When NbHf2AcN4 [R-3m] is calculated with r2SCAN, the formation energy is -1.52 eV atom⁻¹.